Computed values

With DFT-PBEsol, we obtain for Mg3Li2Au(10-10) (P-3m1, no. 164) (12.0 Å thick film) a surface energy γ of 0.9 J/m2.

With DFT-r2SCAN, we obtain for CdSb-type ZnSb a calculated largest gap near EF of 0.352 eV and a calculated ε(lowest unoccupied) − ε(highest occupied) of 0.352 eV. Experiment gives ZnSb (Pbca) a band gap of 0.5 eV (orthorhombic, indirect).

With PBE+D3(BJ), we obtain for a two-dimensional structure of Nb5S8 (C2/m, no. 12) (thickness of 2 layers) a cleaving energy of 0.7 J/m2.

With DFT-PBE, we obtain for ordered WGe0.5Si1.5(010) (Amm2, no. 38) (9.1 Å thick film) (remark: doubtful) a density of states N(E) averaged over approximately EF ± 0.2 eV of 0.490 states/eV per atom.

Calculations on Zn_Li in LiHg3 (P63/mmc, no. 194) (1 of 6 replaced) with DFT (LDA) yield a lattice parameter a of 6.185 angstrom, a unit-cell edge length c of 4.698 angstrom, an average distance from the impurity site to the 12 nearest atoms of 3.021 angstrom and a change in cell volume per atom of 0.723 %.

Calculations on HfSiO4 (I41/amd, no. 141) with r2SCAN+rVV10 (remark: doubtful: it includes the strain energy of another functional's geometry) yield an E_form of -3.6 eV per atom. In the lab, it shows a formation enthalpy of -2050.6 kJ/mol (hafnon (zircon structure), 298 K, drop solution calorimetry).

With DFT-PBE, we obtain for Hf_Zr (next to 2 Al, 3 Pb and 6 Zr) in Zr4AlPb (P-6m2, no. 187) (1 of 24 replaced) a density of states N(E) averaged over approximately EF ± 0.4 eV of 0.743 states/eV per atom.

Calculations on CuPt-ordered Ga0.5Al0.5As(11-20) (R3m, no. 160) (6.1 Å thick film) with DFT-r2SCAN yield a surface energy γ of 0.8 J/m2.

With PET-OMAD-S (machine-learned potential), we obtain for InSb3Te6 (Cm, no. 8) (remark: doubtful: it includes the strain energy of another functional's geometry) an E_form of -0.2 eV per atom.

Calculations on ordered In0.25Ga0.25Al0.5P(010) (Cm, no. 8) (5.9 Å thick film) with DFT-PBE (remark: doubtful: it includes the strain energy of another functional's geometry) yield a surface energy γ of 0.8 J/m2.

Calculations on a neutral Mn vacancy in MnSe (R-3m) (28-atom cell) with DFT-PBEsol yield a mean outward relaxation of the nearest neighbours around the defect of 0.065 angstrom and a maximum change in position of a host atom of 0.121 angstrom.

Calculations on the (010) surface of VTaNbC3 (Imm2) (8.7 Å film) with DFT-PBEsol yield an average nearest-neighbor distance of 2.076 angstrom, a height difference between the highest and lowest nuclei in the film of 6.649 angstrom and a separation of the closest pair of atoms of 1.964 angstrom.